{"formula": "beryllium-doped c-BN (F-43m) (Be on 3.12% of B sites, 2.7×10²¹ Be atoms per cm³)", "case": "periodic charge-neutral doping, pristine r2SCAN lattice constants, SOC not included", "xc": "HSE06 on r2SCAN geometries", "remark": "this method missed its lab check", "optical mass m_opt of the pristine host in the rigid-band approximation (RBA) at equivalent hole doping [m_0]": 0.706, "unscreened intraband plasma energy ħω_p of the dopant-free host with the Fermi level rigidly shifted to the same hole density [eV]": 2.28}
{"formula": "gallium zinc oxide (amorphous, 1 Ga per 2 Zn)", "case": "O atom (bonded to 2 Ga and 1 Zn; 3.06 Å from the defect) (the higher in shift of 2 such) at interstitial H (charge +1; as a hydroxyl; nearest metals Zn at 2.4 Å, Zn at 2.5 Å, Ga at 2.6 Å, Zn at 2.7 Å and Ga at 3.4 Å)", "xc": "r²SCAN", "remark": "not checked against measurements; a learned potential made the glass; includes a lasting rearrangement of the glass; without the cell's charged background, about 0.2 eV higher per unit of positive charge; with the core hole its sign may differ", "initial-state O 1s core-level binding energy shift relative to the O average in the defect-free film [eV]": 0.10, "O 1s binding energy shift in the initial-state approximation, relative to the same atom without the defect [eV]": 0.07}